Computed values

KGeSe3 in P-1 by r2SCAN+rVV10 -> m* of holes at 26° from the normal to (100) 0.57 m_0, mh* at 19° from [10−1] 2.6 m_0, mh* at 9° from [1−11] 4.3 m_0
K8O3Br2 in C2/m by r2SCAN+rVV10 -> c-axis hole effective mass 8.9 m_0, mh* along b 17 m_0
K-Tl compound KTl in Cmce by r2SCAN -> a-axis hole effective mass 0.71 m_0, c-axis hole effective mass 0.99 m_0, mh* along b 1.6 m_0
SrAgO2 in C2/m by r2SCAN -> mh* along b 0.37 m_0, mh* at 10° from [10−1] 1.0 m_0, mh* at 27° from [101] 3.9 m_0
NaSn2VCl8 (sodium tin vanadium chloride) in P2/m by r2SCAN+U+rVV10 -> hole effective mass at 9° from the normal to the ab plane 0.69 m_0, mh* along b 2.1 m_0, m* of holes at 9° from the a-axis 2.1 m_0
Na3TmY2S6 (sodium thulium yttrium sulfide) in C2/m by r2SCAN -> a-axis hole effective mass 0.79 m_0, mh* along b 0.80 m_0, hole effective mass perpendicular to the ab plane 2.8 m_0
Cs4Re6(CN)4S9 in P-1 by r2SCAN+rVV10 -> mh* along [011] 0.65 m_0, m* of holes at 2° from the normal to (100) 7.5 m_0
GdY3S6 in P21/m by r2SCAN -> mh* at 2° from [10−1] 0.36 m_0, mh* along b 1.6 m_0, mh* at 3° from [101] 2.1 m_0
Hf2N2S in P63/mmc by r2SCAN -> hole effective mass mh* in the (001) plane 0.59 m_0, c-axis hole effective mass 0.35 m_0
Ca2ZnZrS5 in Cmc21 by r2SCAN -> c-axis hole effective mass 0.35 m_0, a-axis hole effective mass 0.95 m_0, mh* along b 1.3 m_0
Rb3CdMn2Cl9 (rubidium cadmium manganese chloride) in P-3m1 by r2SCAN+U+rVV10 -> hole effective mass mh* in the (001) plane 3.3 m_0, c-axis hole effective mass 9.9 m_0
Ba2AlSbS5 in Pnma by r2SCAN+rVV10 -> mh* along b 0.90 m_0, a-axis hole effective mass 2.6 m_0, c-axis hole effective mass 16 m_0
PrZnSbO in P4/nmm by r2SCAN -> hole effective mass mh* in the (001) plane 0.25 m_0, c-axis hole effective mass 2.1 m_0
LiY5S8 in I-4 by r2SCAN -> hole effective mass mh* in the (001) plane 0.82 m_0, c-axis hole effective mass 3.4 m_0
K2NbBrCl6 in P1 by r2SCAN+rVV10 -> mh* at 4° from [10−1] 5.8 m_0, mh* at 21° from [101] 33 m_0
Rb2NaInP2 in Ibam by r2SCAN+rVV10 -> a-axis hole effective mass 0.58 m_0, c-axis hole effective mass 1.9 m_0, mh* along b 7.5 m_0
RbBiF6 in P42/mcm by r2SCAN -> hole effective mass mh* in the (001) plane 44 m_0, c-axis hole effective mass 8.8 m_0
NbSe2IBr in P-1 by r2SCAN+rVV10 -> mh at 7° to [001] 0.97 m_0, mh* at 28° from [1−10] 2.4 m_0, m* of holes at 8° from the normal to (100) 5.9 m_0
HoZnPO in R-3m by r2SCAN -> hole effective mass mh* in the (001) plane 0.33 m_0, c-axis hole effective mass 4.4 m_0
CsMgVCl6 (cesium magnesium vanadium chloride) in C2 by r2SCAN+U+rVV10 -> mh* along b 8.0 m_0, mh* at 16° from [10−1] 24 m_0
Rb2KGaBr4 (rubidium potassium gallium bromide) in P2/m by r2SCAN+rVV10 -> m* of holes at 2° from the a-axis 3.0 m_0, mh* along b 3.9 m_0, hole effective mass at 2° from the normal to the ab plane 8.7 m_0
C11H14BCoF4 in Cc by r2SCAN+rVV10 -> mh* at 2° from [10−1] 7.1 m_0, mh* along b 40 m_0
HgMoCl5 in P-1 by r2SCAN+U+rVV10 -> mh* along b 0.84 m_0, mh at 18° to [001] 6.0 m_0, m* of holes at 17° from the normal to (100) 17 m_0
Ag3CuCl4 (silver copper chloride) in I-42m by r2SCAN+rVV10 -> hole effective mass mh* in the (001) plane 5.4 m_0, c-axis hole effective mass 13 m_0
MgSO4·5H2O in P-1 by r2SCAN+rVV10 -> m* of holes at 16° from the a-axis 32 m_0
CsMoO2Cl3 in Imma by r2SCAN+rVV10 -> a-axis hole effective mass 0.49 m_0
CaMgGe in P4/nmm by r2SCAN -> hole effective mass mh* in the (001) plane 0.22 m_0, c-axis hole effective mass 25 m_0
K4FeO4 (potassium iron oxide) in P-1 by r2SCAN+U -> mh* along b 2.8 m_0
Zn2PtBr8 (zinc platinum bromide) in C2/m by r2SCAN+rVV10 -> mh* along b 0.83 m_0, hole effective mass at 32° from the normal to the ab plane 2.8 m_0, mh* at 7° from [10−1] 4.9 m_0
Li2AgPuBr8 in P-1 by r2SCAN+rVV10 -> mh* along [1−10] 0.16 m_0, hole effective mass at 8° from the normal to the ab plane 6.1 m_0, mh* at 8° from [110] 41 m_0
orthorhombic MnKF3 in Pnma by r2SCAN+U -> a-axis hole effective mass 12 m_0, c-axis hole effective mass 12 m_0, mh* along b 12 m_0
MnHfCl6 (manganese hafnium chloride) in R-3 by r2SCAN+U+rVV10 -> hole effective mass mh* in the (001) plane 3.9 m_0, c-axis hole effective mass 15 m_0